1. OsAl [Pm-3m], free-standing 0.48 nm diameter [100] nanowire, 4 atoms per repeat, as Al2Os2, 300 K, current along the wire: PBEsol on rescaled r2SCAN geometries (remark: not checked against measurements) ballistic Landauer conductance 4.21 G₀, area-normalized ballistic conductance 1.82 ×10¹⁵ S/m², ballistic conductance per unit area normalised by its bulk value 1.44, conductivity ratio σ/σ_bulk assuming equal, constant relaxation times 1.04
2. PtAl2 (platinum dialuminide) [Fm-3m, No. 225], freestanding NW (wire axis ∥ [100], D = 0.47 nm), longitudinal transport at 300 K, one 6-atom Al4Pt2 unit per period: PBEsol on rescaled r2SCAN geometries (remark: not checked against measurements) ballistic conductance G_b with E_F shifted by -0.2 eV 1.02 G₀, ballistic conductance G_b with E_F shifted by -0.1 eV 1.46 G₀, ballistic conductance G_b with E_F shifted by +0.1 eV 1.77 G₀, ballistic conductance G_b with E_F shifted by +0.2 eV 1.07 G₀
3. TaN (tantalum(III) nitride) [P-6m2, No. 187], freestanding NW (wire axis ∥ [0001], D = 1.34 nm), longitudinal transport at 300 K, one 38-atom Ta19N19 unit per period: RPBE on rescaled r2SCAN geometries (remark: not checked against measurements; a lower magnetic state may have been missed) ballistic Landauer conductance 7.46 G₀, area-normalized ballistic conductance 0.400 ×10¹⁵ S/m², ballistic conductance per unit area normalised by its bulk value 14.3, conductivity ratio σ/σ_bulk assuming equal, constant relaxation times 11.7, majority-spin fraction of the ballistic conductance 49 %
4. Ir (iridium) [Fm-3m, No. 225], freestanding NW (wire axis ∥ [100], D = 2.04 nm), 88 atoms/cell, 300 K, I ∥ wire axis: PBEsol on rescaled r2SCAN geometries (remark: not checked against measurements) ballistic Landauer conductance 37.9 G₀, area-normalized ballistic conductance 0.909 ×10¹⁵ S/m², ballistic conductance per unit area normalised by its bulk value 0.442, conductivity ratio σ/σ_bulk assuming equal, constant relaxation times 0.168
5. CoSi2 [Fm-3m], free-standing 0.6 nm diameter [100] nanowire, 12 atoms per repeat, as Co4Si8, 300 K, current along the wire: RPBE on rescaled r2SCAN geometries (remark: not checked against measurements; partly reconstructed from the ideal cut) ballistic conductance G_b with E_F shifted by +0.1 eV 0.810 G₀
6. TiSi2 (titanium disilicide) [Cmcm, No. 63], freestanding NW (wire axis ∥ [100], D = 0.45 nm), longitudinal transport at 300 K, one 4-atom TiSi3 unit per period: RPBE on rescaled r2SCAN geometries (remark: not checked against measurements; partly reconstructed from the ideal cut; very sensitive to the Fermi level) ballistic Landauer conductance 2.04 G₀, area-normalized ballistic conductance 0.963 ×10¹⁵ S/m², ballistic conductance per unit area normalised by its bulk value 2.70, conductivity ratio σ/σ_bulk assuming equal, constant relaxation times 2.09, majority-spin fraction of the ballistic conductance 62 %
7. IrAl [Pm-3m, No. 221], freestanding NW (wire axis ∥ [111], D = 2 nm), longitudinal transport at 300 K, one 122-atom Al61Ir61 unit per period: r²SCAN (remark: not checked against measurements) ballistic Landauer conductance 9.71 G₀, area-normalized ballistic conductance 0.238 ×10¹⁵ S/m², ballistic conductance per unit area normalised by its bulk value 0.774, conductivity ratio σ/σ_bulk assuming equal, constant relaxation times 0.373
8. Pt2Si (diplatinum silicide) [I4/mmm, No. 139], freestanding NW (wire axis ∥ [110], D = 0.92 nm), longitudinal transport at 300 K, one 24-atom Pt16Si8 unit per period: PBEsol + non-self-consistent spin-orbit coupling on rescaled r2SCAN geometries (remark: not checked against measurements) ballistic conductance G_b with E_F shifted by -0.2 eV 3.20 G₀, ballistic conductance G_b with E_F shifted by -0.1 eV 2.16 G₀, ballistic conductance G_b with E_F shifted by +0.1 eV 2.27 G₀, ballistic conductance G_b with E_F shifted by +0.2 eV 4.31 G₀
9. TiN (titanium(III) nitride) [Fm-3m, No. 225], freestanding NW (wire axis ∥ [111], D = 1.26 nm), longitudinal transport at 300 K, one 96-atom Ti48N48 unit per period: PBEsol on rescaled r2SCAN geometries (remark: not checked against measurements) ballistic conductance G_b with E_F shifted by -0.2 eV 4.76 G₀, ballistic conductance G_b with E_F shifted by -0.1 eV 4.82 G₀, ballistic conductance G_b with E_F shifted by +0.1 eV 5.21 G₀, ballistic conductance G_b with E_F shifted by +0.2 eV 6.37 G₀
10. Pd2Al3 [P-3m1, No. 164], freestanding NW (wire axis ∥ [10-10], D = 0.74 nm), longitudinal transport at 300 K, one 20-atom Al12Pd8 unit per period: r²SCAN (remark: not checked against measurements; partly reconstructed from the ideal cut; a lower structure may have been missed) ballistic conductance G_b with E_F shifted by -0.2 eV 1.07 G₀, ballistic conductance G_b with E_F shifted by -0.1 eV 1.22 G₀, ballistic conductance G_b with E_F shifted by +0.1 eV 3.23 G₀, ballistic conductance G_b with E_F shifted by +0.2 eV 2.56 G₀
11. IrSi (iridium monosilicide) [Pnma, No. 62], freestanding NW (wire axis ∥ [001], D = 1.07 nm), longitudinal transport at 300 K, one 40-atom Ir20Si20 unit per period: PBEsol on rescaled r2SCAN geometries (remark: not checked against measurements) ballistic Landauer conductance 3.43 G₀, area-normalized ballistic conductance 0.296 ×10¹⁵ S/m², ballistic conductance per unit area normalised by its bulk value 0.897, conductivity ratio σ/σ_bulk assuming equal, constant relaxation times 0.515
12. NiSi (nickel monosilicide) [Pnma, No. 62], freestanding NW (wire axis ∥ [010], D = 2.04 nm), longitudinal transport at 300 K, one 92-atom Ni46Si46 unit per period: PBEsol on rescaled r2SCAN geometries (remark: not checked against measurements) ballistic conductance G_b with E_F shifted by -0.2 eV 19.5 G₀, ballistic conductance G_b with E_F shifted by -0.1 eV 19.2 G₀, ballistic conductance G_b with E_F shifted by +0.1 eV 18.0 G₀, ballistic conductance G_b with E_F shifted by +0.2 eV 18.1 G₀
13. HfN [Fm-3m], free-standing 1.28 nm diameter [110] nanowire, 36 atoms per repeat, as Hf18N18, 300 K, current along the wire: RPBE on rescaled r2SCAN geometries (remark: not checked against measurements; another spin state competes) ballistic conductance G_b with E_F shifted by -0.2 eV 5.99 G₀, ballistic conductance G_b with E_F shifted by -0.1 eV 5.57 G₀, ballistic conductance G_b with E_F shifted by +0.1 eV 5.03 G₀, ballistic conductance G_b with E_F shifted by +0.2 eV 6.51 G₀
14. Al3Ir [P6_3/mmc, No. 194], freestanding NW (wire axis ∥ [10-10], D = 0.92 nm), longitudinal transport at 300 K, one 32-atom Al24Ir8 unit per period: PBEsol on rescaled r2SCAN geometries (remark: not checked against measurements; partly reconstructed from the ideal cut) ballistic conductance G_b with E_F shifted by -0.2 eV 2.01 G₀, ballistic conductance G_b with E_F shifted by -0.1 eV 2.51 G₀, ballistic conductance G_b with E_F shifted by +0.1 eV 2.71 G₀, ballistic conductance G_b with E_F shifted by +0.2 eV 3.83 G₀
15. OsSi (osmium monosilicide) [Pm-3m, No. 221], freestanding NW (wire axis ∥ [100], D = 1.15 nm), longitudinal transport at 300 K, one 24-atom Os12Si12 unit per period: RPBE on rescaled r2SCAN geometries (remark: not checked against measurements; run without spin, though it may be magnetic) ballistic Landauer conductance 11.4 G₀, area-normalized ballistic conductance 0.835 ×10¹⁵ S/m², ballistic conductance per unit area normalised by its bulk value 1.83, conductivity ratio σ/σ_bulk assuming equal, constant relaxation times 0.864
16. TaC [Fm-3m], free-standing 1.27 nm diameter [110] nanowire, 36 atoms per repeat, as Ta18C18, 300 K, current along the wire: r²SCAN (remark: not checked against measurements; magnetic here, unlike the bulk, perhaps spuriously; functionals differ widely on its moments; its moments gain little, and may vanish with more k-points) ballistic Landauer conductance 6.02 G₀, area-normalized ballistic conductance 0.367 ×10¹⁵ S/m², ballistic conductance per unit area normalised by its bulk value 0.342, conductivity ratio σ/σ_bulk assuming equal, constant relaxation times 0.147, majority-spin fraction of the ballistic conductance 57 %
17. PdSi [Pnma], free-standing 0.99 nm diameter [010] nanowire, 18 atoms per repeat, as Pd9Si9, 300 K, current along the wire: PBEsol on rescaled r2SCAN geometries (remark: not checked against measurements) ballistic Landauer conductance 4.54 G₀, area-normalized ballistic conductance 0.461 ×10¹⁵ S/m², ballistic conductance per unit area normalised by its bulk value 0.924, conductivity ratio σ/σ_bulk assuming equal, constant relaxation times 0.610